We ran r2SCAN+rVV10 on Cs₂AgI₅ (Pm, No. 6) and found that its atomic volume is 43.7 Å³/atom.
When Pd₅InSi (P4/mmm, No. 123) is calculated with r2SCAN, the atomic volume is 15.7 Å³/atom.
When TcPtB (P3̄m1, No. 164) is calculated with PBEsol, the calculated electronic band gap is 0.00 eV.
When KLiO (P63/mmc) is calculated with PBE, the atomic volume is 14.3 Å³/atom.
When Cs₂ZrI₆ (P3̄m1, No. 164) is calculated with r2SCAN+rVV10, the ΔE_f is -1.45 eV/atom.
When BaMgSi (Pnma) is calculated with HSE06, the calculated minimum direct band gap is 0.41 eV, the crystal density is 3.79 g cm⁻³ and the ΔE vs. competing phases is 48 meV per atom. In experiments on BaMgSi (anti-PbFCl type, P4/nmm), the density is 3.76 g/cm³ (from cell volume, X-ray).
When RbNaNb₂O₆ (P4mm, No. 99) is calculated with r2SCAN, the total magnetic moment per atom is 0.00 μB per atom.
We ran r2SCAN on Rh₂FeIn (Fm3̄m, No. 225) and found that its crystal density is 10.46 g cm⁻³, its ΔE vs. competing phases is 18 meV per atom, its atomisation energy per atom is 4.84 eV/atom and its density of states at the Fermi level is 1.02 per eV per atom.
When tetragonal BaWO₄ is calculated with r2SCAN, the atomic volume is 16.8 Å³/atom.
We ran r2SCAN, of the electrons alone, at long wavelengths on BiB₃O₆ (C2, No. 5) and found that its birefringence magnitude is 0.171 and its refraction index is 1.962. In experiments on it, the refractive index is 1.784 (single crystal, at 1064 nm, middle principal value, 298 K).
When AgScS₂ (P4̄2₁m, No. 113) is calculated with r2SCAN+rVV10, the atomic volume is 19.1 Å³/atom.
We ran PBEsol on Li2CaSiO4 (Pc) and found that its ΔE_f is -2.70 eV/atom.